Compound & Space group & Case & Method & Remark & Distance from the Ca atom to its nearest neighbour, O (charge 0) [Å] & Displacement of the Ca atom from the lattice site (charge 0) [Å] & Distance from the Ca atom to its nearest neighbour, O (charge -1) [Å] & Displacement of the Ca atom from the lattice site (charge -1) [Å] & Distance from the Ca atom to its nearest neighbour, O (charge -2) [Å] & Displacement of the Ca atom from the lattice site (charge -2) [Å] \\
\hline
tetragonal BaTiO3 & P4mm & Ca_Ti & DD-RSH-CAM & the perfect host is probably unstable at 0 K & 2.20 & 0.20 & 2.21 & 0.10 & 2.21 & 0.10 \\